Ga2AlInSb4 (space group Pmm2), 1 + 1 superlattice / LAK / electron band mass 0.02 m₀